{"formula": "BaGaAlS4 (barium gallium aluminum sulfide)", "sg": "P4/nbm", "case": "neutral gallium interstitial (Ga_i), 28-atom host supercell", "xc": "r2SCAN+D3(BJ)", "M_tot per cell [μB]": 1, "maximum local spin moment [μB]": 0.420}
{"formula": "Fe4Al3Ge (iron aluminum germanide)", "sg": "P4/mmm", "case": "zinc substitutional on aluminum (Zn_Al) (site 2 of 2), 1 out of 12", "xc": "DFT-PBEsol", "remark": "doubtful", "M_tot per cell [μB]": 8.082}
{"formula": "Mg2Cd3S3Se2", "sg": "Cm", "case": "P substituting for S (next to 1 Cd and 3 Mg), 1 in 9", "xc": "DFT (r2SCAN)", "M_tot per cell [μB]": 1, "maximum local spin moment [μB]": 0.450}
{"formula": "CdRh2O4 (cadmium rhodium oxide)", "sg": "Fd-3m", "case": "neutral antisite rhodium on the cadmium sublattice (Rh_Cd), 28-atom host supercell", "xc": "PBEsol+SOC", "M_tot per cell [μB]": 2.979, "maximum local spin moment [μB]": 1.709, "maximum absolute site-resolved orbital moment m_orb [μB]": 0.251}
{"formula": "VRu2Si (vanadium ruthenium silicide)", "sg": "P4/mmm", "case": "tantalum substitutional on vanadium (Ta_V), 1 out of 8", "xc": "DFT-PBEsol", "remark": "doubtful", "M_tot per cell [μB]": 5.628}
{"formula": "CdI2-type hafnium diselenide", "case": "molybdenum substitutional on hafnium (Mo_Hf), 1 out of 9", "xc": "DFT-PBEsol", "remark": "doubtful: the run may have ended in a false, metastable or unconverged electronic or spin state", "M_tot per cell [μB]": 0.038, "maximum local spin moment [μB]": 0.044}
{"formula": "MgVO3 (magnesium vanadium oxide)", "sg": "Cmcm", "case": "selenium substitutional on magnesium (Se_Mg), 1 out of 8", "xc": "DFT (r2SCAN)", "M_tot per cell [μB]": 6, "maximum local spin moment [μB]": 0.782}
{"formula": "LiLa2FeO6 (lithium lanthanum iron oxide)", "sg": "R-3", "case": "bromine substitutional on iron (Br_Fe), 1 out of 4", "xc": "vdW-DF-C09", "remark": "not the ground state", "M_tot per cell [μB]": 9, "maximum local spin moment [μB]": 2.316}
{"formula": "NaTaN2 (sodium tantalum nitride)", "sg": "I-42d", "case": "neutral nitrogen monovacancy (V_N), 32-atom host supercell", "xc": "DFT-PBEsol", "M_tot per cell [μB]": 1, "maximum local spin moment [μB]": 0.078}
{"formula": "Ga5AlP6 (gallium aluminum phosphide)", "sg": "Pmm2", "case": "neutral phosphorus monovacancy (V_P) (site 3 of 4), 24-atom host supercell", "xc": "r2SCAN+D3(BJ)-ATM", "remark": "doubtful: the moment doesn't fit the electron count, so bands are partly filled on this k-mesh", "M_tot per cell [μB]": 0.889, "maximum local spin moment [μB]": 0.105}
{"formula": "GaInSTe", "sg": "Pm", "case": "bismuth substitutional on tellurium (Bi_Te) (4-fold site), 1 out of 8", "xc": "DFT-PBEsol", "remark": "doubtful: the moment doesn't fit the electron count, so bands are partly filled on this k-mesh", "M_tot per cell [μB]": 0.545, "maximum local spin moment [μB]": 0.055}
{"formula": "CuC4N2H4Cl2", "case": "Hg substituting for Cu in a sheet, 1 in 4", "xc": "hybrid DFT (HSE06)", "remark": "doubtful: two programs disagree under PBEsol", "M_tot per cell [μB]": 3, "maximum local spin moment [μB]": 0.701}
{"formula": "LiNbO3-type MgTiO3", "sg": "R3c", "case": "Ir substituting for Mg, 1 in 8", "xc": "DFT-PBEsol", "M_tot per cell [μB]": 1, "maximum local spin moment [μB]": 0.104}
{"formula": "ZrTi2Sn2S10 (zirconium titanium tin sulfide)", "sg": "P3m1", "case": "bromine substitutional on sulfur (Br_S) (site 6 of 10), 1 out of 30", "xc": "r2SCAN+D3(BJ)", "remark": "doubtful: the moment doesn't fit the electron count, so bands are partly filled on this k-mesh", "M_tot per cell [μB]": 0.624, "maximum local spin moment [μB]": 0.067}
{"formula": "hafnium germanate (HfGeO4)", "sg": "I41/a", "case": "ruthenium substitutional on hafnium (Ru_Hf), with 12.5% ruthenium", "xc": "DFT (r2SCAN)", "M_tot per cell [μB]": 2}
{"formula": "Cs2IrPdO6 (cesium iridium palladium oxide)", "sg": "P-3m1", "case": "neutral interstitial hydrogen atom (H_i), 30-atom host supercell", "xc": "DFT (LDA)", "remark": "not the ground state", "M_tot per cell [μB]": 7.92, "maximum local spin moment [μB]": 1.261}